Computed values

## AlSi4C4N (space group Cmc21)
HSE06 hybrid DFT results
calculated electronic band gap: 3.2 eV